Compound	Space group	Case	Theory	Remark	Result
a-Ta2O5 with a surface OH coverage of 4.7 per nm²	-	MoCl5 adsorbed on a full inhibitor layer of acetic acid (bound by AcOH + OH* → C2H3O2* + H2O; 3.9 per nm²), 1.27 nm² cell	transition-state theory on rev-vdW-DF2//r²SCAN+rVV10	not checked against measurements; one patch of a glass that a learned potential made; the slab has a lower form; with estimated vibrations	Arrhenius activation energy Ea,des for desorption of the intact molecule, T = 400 °C 1.11 eV; lg(k_des/s⁻¹), molecular desorption, T = 250 °C 6.2; lg(k_des/s⁻¹), molecular desorption, T = 400 °C 8.6; lg(k_des/s⁻¹), molecular desorption, T = 550 °C 10.1
one Cr atom on free-standing monolayer 1H-TaS2 with one S vacancy in the upper face	-	where it lands from above	rev-vdW-DF2	-	atoms-in-molecules (AIM) charge on Cr 0.53 e; nearest-neighbor Cr–S distance 2.32 Å; nearest-neighbor Cr–Ta distance 2.70 Å
magnesium iridium gallium boride (Mg2Ir5GaB2)	P4/mbm	r2SCAN structure	HSE06 + Boltzmann transport with a constant mean free path	the same calculation in r2SCAN missed its lab check	ordinary RH (B ∥ a, B → 0, 295 K) 2.67 ×10⁻¹⁰ m³/C; low-field ordinary Hall coefficient RH at 295 K for B ∥ c 2.15 ×10⁻¹⁰ m³/C; direction-averaged initial slope dρ_H/dB of the ordinary Hall resistivity at 295 K (negative if electron-like) 2.50 ×10⁻¹⁰ m³/C
hydroxyl-terminated β-Ga2O3(010), 5.8 terminal OH and 5.8 bridging OH per nm²	-	reaction O-GaEt2* + H2O → O-GaEt(OH)* + C2H6 (co-reactant's ligand exchange; following O-H* + GaEt3 → O-GaEt2* + C2H6; the grafted Ga is bonded to one O and one OH of the surface), 1.37 nm² cell	transition-state theory on rev-vdW-DF2//r²SCAN+rVV10	r2SCAN+rVV10 missed its lab check on barriers; a higher saddle may lie on the way; a lower path may exist; the barrier may be largely the molecule's release from another site	log10 of the surface reaction rate constant in s⁻¹, starting from the adsorbed state, at 300 °C 2.0; log10 of the surface reaction rate constant in s⁻¹, starting from the adsorbed state, at 400 °C 3.6
(101)-oriented α-cristobalite SiO2 with a starting surface fluorine density of 4.9 atoms/nm² and HF then adsorbed to 3.7 molecules/nm²	-	1.63 nm² cell	r²SCAN+rVV10	a rebuilt layer, which a real surface needn't reach; from a provisional projection	mean ICOHP in the unmodified structure for the back bonds to Si that remain intact when surface O binds 1 added H and is lifted -8.97 eV; mean ICOHP per surviving O–Si back bond on the modified surface (lifted surface O bonded to 1 of the added H atoms) -9.58 eV
N_Al defect 2.5 Å beneath the Al/Sc-terminated (111) surface of Al3Sc	-	N relaxes off the site	rev-vdW-DF2	this method missed its lab check on pure metals	ΔE_sub (N from NH3(g) − 3/2 H2(g), Al to Al(s)) 0.67 eV; energy change on moving the impurity to this site from an equivalent site 4.9 Å below the surface -0.12 eV
the aqueous oxidation of the Si-H bond of SiF3-H by HO2⁻	-	3 further explicit waters, etchant at 1 mol/L, multistep oxidation	PBE0-D3(BJ)/SMD//B3LYP-D4	this method missed its lab check	ΔGRC relative to isolated reactants (T = 25 °C) 19.0 kJ/mol; Gibbs free energy of the intermediate (adduct) relative to the separated reactants at 25 °C -58.6 kJ/mol; Gibbs free energy change from the free reactants to the second transition state (H–O bond forms as the Si–H and O–O bonds break) at 25 °C -3.4 kJ/mol; relative free energy of the product complex (PC) at 25 °C, with the sum of the isolated reactants set to zero -508.2 kJ/mol
a-InGaZnO4 with a surface OH coverage of 6.9 per nm²	-	reaction O-H* + SiMe3(NMe2) → O-SiMe3* + HNMe2 (SiMe3(NMe2) = (dimethylamino)trimethylsilane), 1.16 nm² cell, gas at 10 Pa	transition-state theory on rev-vdW-DF2//r²SCAN+rVV10	not checked against measurements; one patch of a glass that a learned potential made; the slab has a lower form	Arrhenius activation energy of the gaseous product's desorption step, 250 °C 0.38 eV; log10 k_des (k_des in s⁻¹) for the gaseous product at 250 °C 12.2